Computed values

LaO7ScSi2 in #5, biaxially strained by +2.4% in the (010) plane; PBE; conduction-band effective mass 2.72 m0
alpha-quartz germania in #154; PBE+D3(BJ); conduction-band effective mass 0.41 m0
Mo3S3Se5W in #156, biaxially strained by +2.4% in the (0001) plane; rev-vdW-DF2 (remark: doubtful: the gap is so narrow that the bands may be inverted); conduction-band effective mass 0.78 m0
Ge2N4Si in #11; LDA; conduction-band effective mass 0.38 m0
rhombohedral LAO, (11-20)-plane biaxial strain: +3%, cell clamped out of plane; mBJ (remark: doubtful); conduction-band effective mass 1.78 m0
HfO10Y4Zr in #38, (100)-plane biaxial strain: +2.25%, cell clamped out of plane; PBE; conduction-band effective mass 0.53 m0
AlAsIn3P3 in #156; LDA; conduction-band effective mass 0.05 m0
Ca2AuN in Fm-3m, at 7.5 GPa; LAK; conduction-band effective mass 0.18 m0